Calculated properties

With perturbation theory (r2SCAN), we obtain for GeSiO4 (space group P2/c) (temperature: 300, bands: hse06, carriers: electrons, doping: 19) an ε_∞ (AMSET input) of 3.7.

Calculations on monoclinic Cd2ZnAsI3 (space group Pm) with perturbation theory (r2SCAN) yield an ε_∞ (AMSET input) of 5.4.

With perturbation theory (r2SCAN), we obtain for pyrite-type zinc diselenide (temperature: 600, bands: hse06, carriers: electrons, doping: 19) an ε_∞ (AMSET input) of 10.3.

With perturbation theory (r2SCAN), we obtain for Ag2AlBSe4 (space group I-4) an ε_∞ (AMSET input) of 7.0.

With perturbation theory (r2SCAN), we obtain for AgScSe2 (space group Fd-3m) (temperature: 300, bands: hse06, carriers: holes, doping: 19) an ε_∞ (AMSET input) of 9.4.

Calculations on monoclinic Au2SbAsTe2 (space group P21/c) (temperature: 600, bands: hse06, carriers: electrons, doping: 19) with perturbation theory (r2SCAN) yield an ε_∞ (AMSET input) of 33.0.

Calculations on trigonal LiBa6ScTe4S6 (space group P-3) (temperature: 600, bands: hse06, carriers: electrons, doping: 19) with perturbation theory (r2SCAN) yield an ε_∞ (AMSET input) of 7.2.

With perturbation theory (r2SCAN), we obtain for hexagonal InGaO3 (temperature: 300, bands: hse06, carriers: electrons, doping: 19) an ε_∞ (AMSET input) of 4.1.

Calculations on trigonal Zn4SiO6 (space group P3) (temperature: 300, bands: hse06, carriers: electrons, doping: 19) with perturbation theory (r2SCAN) yield an ε_∞ (AMSET input) of 3.3.

With perturbation theory (r2SCAN), we obtain for CdZnSbAs (space group P21/c) an ε_∞ (AMSET input) of 20.2.

Calculations on trigonal Y3AgCuAuTe6 (space group P3m1) with perturbation theory (r2SCAN) yield an ε_∞ (AMSET input) of 9.9.

With perturbation theory (r2SCAN), we obtain for PbThTe3 (space group Fddd) (temperature: 600, bands: hse06, carriers: holes, doping: 19) an ε_∞ (AMSET input) of 8.7.

With perturbation theory (r2SCAN+U), we obtain for rhombohedral K2Hg3NiO6 (space group R-3) (temperature: 600, bands: hse06, carriers: electrons, doping: 19) an ε_∞ (AMSET input) of 5.2.

With perturbation theory (r2SCAN), we obtain for tetragonal Ag2MgSiTe4 (space group I-42m) (temperature: 600, bands: hse06, carriers: electrons, doping: 19) an ε_∞ (AMSET input) of 8.0.

With perturbation theory (r2SCAN), we obtain for orthorhombic Ca3Sb2 (calcium antimonide) (space group Pnma) (temperature: 900, bands: hse06, carriers: holes, doping: 19) an ε_∞ (AMSET input) of 8.9.

With perturbation theory (r2SCAN), we obtain for tetragonal TlPb4LaSe6 (space group I41/amd) (temperature: 600, bands: hse06, carriers: holes, doping: 19) an ε_∞ (AMSET input) of 13.3.